tetragonal SnHfPb2O6 (space group P4/m, No. 83), -1.5% (001) biaxial strain
functional: SevenNet-0 (machine-learned potential)
total energy per atom referenced to zero strain: 5.149 meV atom⁻¹
mean in-plane normal stress in the tension-positive convention: -3.925 GPa

cuprite (copper(I) oxide), +3% uniaxial strain parallel to [111]
functional: PET-OMat-S (machine-learned potential)
total energy per atom referenced to zero strain: -1.162 meV atom⁻¹
σ (uniaxial, tension positive): -0.326 GPa

monoclinic GeSi2O6 (space group C2, No. 5), +1.6% uniaxial strain parallel to [100]
functional: DFT (LDA)
total energy per atom referenced to zero strain: 0.602 meV atom⁻¹
σ (uniaxial, tension positive): 1.018 GPa

trigonal MoNbTa2P4 (space group P3m1, No. 156), +3% (0001) biaxial strain
functional: PET-OMAD-S (machine-learned potential)
total energy per atom referenced to zero strain: 18.88 meV atom⁻¹
mean in-plane normal stress in the tension-positive convention: 6.497 GPa

GeSi5N8 (space group I-4), +1.6% biaxial strain in the (001) plane, other dimensions held
functional: DFT-PBE
total energy per atom referenced to zero strain: 8.195 meV atom⁻¹
mean in-plane normal stress in the tension-positive convention: 8.169 GPa

rhombohedral molybdenum disulphide, strained +0.75% in shear between [0001] and [11-20]
functional: SevenNet-l3i5+D3(BJ) (machine-learned potential)
total energy per atom referenced to zero strain: 0.041 meV atom⁻¹
shear stress: 0.099 GPa

cubic double perovskite MoZnSr2O6, +2% strain along [001], no Poisson relaxation
functional: CHGNet 0.3.0+D3(BJ) (machine-learned potential)
total energy per atom referenced to zero strain: 2.523 meV atom⁻¹
σ (uniaxial, tension positive): 3.148 GPa

tetragonal NiPd2PtSi4 (space group P4mm, No. 99), -3.6% (001) biaxial strain
functional: MACE-MPA-0 (machine-learned potential)
total energy per atom referenced to zero strain: 30.36 meV atom⁻¹
mean in-plane normal stress in the tension-positive convention: -10.01 GPa

trigonal Zn8S5Se3 (space group P3m1, No. 156), +1% (0001) biaxial strain
functional: PET-OMat-S+D3(BJ) (machine-learned potential)
total energy per atom referenced to zero strain: 1.857 meV atom⁻¹
mean in-plane normal stress in the tension-positive convention: 1.414 GPa

Ru (ruthenium metal), -0.5% (0001) biaxial strain
functional: GFN1-xTB (tight binding)
total energy per atom referenced to zero strain: 0.952 meV atom⁻¹
mean in-plane normal stress in the tension-positive convention: -2.464 GPa

monoclinic Ta2ScYO8 (space group P2, No. 3), -1.6% uniaxial strain parallel to [010]
functional: MACE-MPA-0 (machine-learned potential)
total energy per atom referenced to zero strain: 1.158 meV atom⁻¹
σ (uniaxial, tension positive): -1.809 GPa

trigonal Ge3Si (space group P3m1, No. 156), +3.6% uniaxial strain parallel to [11-20]
functional: GFN1-xTB (tight binding)
total energy per atom referenced to zero strain: 8.126 meV atom⁻¹
σ (uniaxial, tension positive): 2.965 GPa

Bi2Te3 (space group R-3m), +1.2% biaxial strain in the (0001) plane
functional: PBE+D3(BJ)
total energy per atom referenced to zero strain: 1.888 meV atom⁻¹
mean in-plane normal stress in the tension-positive convention: 0.734 GPa

tetragonal Co6NbTa (space group P4/mmm, No. 123), strained +2.25% in shear between [110] and [001]
functional: DFT-PBE
total energy per atom referenced to zero strain: 3.194 meV atom⁻¹
shear stress: 3.775 GPa

CdI2 (cadmium(II) iodide), freestanding sheet, under an in-plane biaxial strain of +1%
functional: PET-MAD-S 1.6 (machine-learned potential)
total energy per atom referenced to zero strain: 1.097 meV atom⁻¹
average in-plane stress (tensile positive): 0.326 N/m

cubic MgO2 (magnesium peroxide) (space group Pa-3, No. 205), +1% (110) biaxial strain
functional: LAK
total energy per atom referenced to zero strain: 1.545 meV atom⁻¹
mean in-plane normal stress in the tension-positive convention: 3.036 GPa

ZrSe3 (zirconium triselenide), freestanding sheet, under an in-plane biaxial strain of +1.6%
functional: PET-MAD-S 1.6 (machine-learned potential)
total energy per atom referenced to zero strain: 4.145 meV atom⁻¹
average in-plane stress (tensile positive): 1.548 N/m

TlSe-type thallium indium ditelluride, under biaxial strain of +2% in the (110) plane, other dimensions fixed
functional: DFT (LDA)
total energy per atom referenced to zero strain: 5.266 meV atom⁻¹
mean in-plane normal stress in the tension-positive convention: 1.419 GPa

Co3NiSi8 (space group I4/mmm), +2.25% biaxial strain in the (001) plane
functional: SevenNet-l3i5 (machine-learned potential)
total energy per atom referenced to zero strain: 5.201 meV atom⁻¹
mean in-plane normal stress in the tension-positive convention: 2.996 GPa

tetragonal SnZrPb2O6 (space group I4mm, No. 107), -0.5% (001) biaxial strain
functional: DFT-PBE
total energy per atom referenced to zero strain: 0.631 meV atom⁻¹
mean in-plane normal stress in the tension-positive convention: -1.175 GPa

rock-salt indium(III) nitride, -0.75% (001) biaxial strain
functional: MACE-MPA-0 (machine-learned potential)
total energy per atom referenced to zero strain: 1.353 meV atom⁻¹
mean in-plane normal stress in the tension-positive convention: -2.287 GPa

orthorhombic AuCsSe (space group Cmcm, No. 63), +3.6% uniaxial strain parallel to [100]
functional: DFT-PBE
total energy per atom referenced to zero strain: 3.810 meV atom⁻¹
σ (uniaxial, tension positive): 0.823 GPa

trigonal Ga2AlIn3P6 (space group P31m, No. 157), -1% (0001) biaxial strain
functional: PET-OMat-S (machine-learned potential)
total energy per atom referenced to zero strain: 2.270 meV atom⁻¹
mean in-plane normal stress in the tension-positive convention: -1.544 GPa

orthorhombic Zr2SrBaO6 (space group Amm2, No. 38), strained +4.5% in shear between [010] and [001]
functional: SevenNet-l3i5+D3(BJ) (machine-learned potential)
total energy per atom referenced to zero strain: 6.653 meV atom⁻¹
shear stress: 3.216 GPa

Bi2Sb2Se3Te3 (space group R3m), -1% biaxial strain in the (0001) plane
functional: PBE+D3(BJ)
total energy per atom referenced to zero strain: 1.480 meV atom⁻¹
mean in-plane normal stress in the tension-positive convention: -0.795 GPa

orthorhombic SnGeSi6 (space group Amm2, No. 38), +1.6% strain along [010], no Poisson relaxation
functional: GFN1-xTB (tight binding)
total energy per atom referenced to zero strain: 2.483 meV atom⁻¹
σ (uniaxial, tension positive): 2.107 GPa

Ga5AlP6 (space group P3m1), -1% biaxial strain in the (0001) plane
functional: GFN1-xTB (tight binding)
total energy per atom referenced to zero strain: 2.253 meV atom⁻¹
mean in-plane normal stress in the tension-positive convention: -1.635 GPa

monoclinic Ge2Sb2SeTe4 (space group Cm, No. 8), -4.5% (010) biaxial strain
functional: DFT-PBEsol
remark: doubtful
total energy per atom referenced to zero strain: 39.87 meV atom⁻¹

tetragonal Al3PAs2 (space group I-4m2, No. 119), +2.25% uniaxial strain parallel to [100]
functional: DFT-r2SCAN
total energy per atom referenced to zero strain: 4.176 meV atom⁻¹
σ (uniaxial, tension positive): 2.681 GPa

baddeleyite-type titania, strained +1.5% in shear between [001] and [010]
functional: CHGNet 0.3.0 (machine-learned potential)
total energy per atom referenced to zero strain: 0.251 meV atom⁻¹
shear stress: 0.437 GPa

24R-silicon carbide (space group R3m, No. 160), +1.2% (0001) biaxial strain
functional: DFT (LDA)
remark: doubtful
total energy per atom referenced to zero strain: 5.414 meV atom⁻¹

monoclinic Sb4OSe4Te (space group Cm, No. 8), -0.5% (100) biaxial strain
functional: SevenNet-0+D3(BJ) (machine-learned potential)
total energy per atom referenced to zero strain: 0.235 meV atom⁻¹
mean in-plane normal stress in the tension-positive convention: -0.296 GPa